{"formula": "monoclinic In₃Ga₃As₂P₄", "sg": "Cm", "xc": "hybrid DFT (HSE06)", "remark": "doubtful: it includes the strain energy of another functional's geometry", "mixing enthalpy with respect to R3m InGaAs₂ and R3m InGaP₂ [meV/atom]": 3.685}
{"formula": "monoclinic In₃Ga₃AsP₅", "sg": "Cm", "xc": "PBE+D3(BJ)", "remark": "doubtful: it includes the strain energy of another functional's geometry", "mixing enthalpy with respect to R3m InGaAs₂ and R3m InGaP₂ [meV/atom]": 11.16}